second transition state in the aqueous cleavage of the Zn-O bond of Zn(OH)(H2O)2-OZn(OH)(H2O)2 (a cluster model of an oxide of In, Ga, Zn or Sn, such as IGZO or ITO) by NH2OH (by its O), 3 further explicit waters, etchant at 1 mol/L, a path on which the metal first binds the new group; at this point: Zn-O breaks / B3LYP-D4/C-PCM / length of the Zn–O bond to the leaving group 2.904 Å / abs(ν_imag) 83 cm⁻¹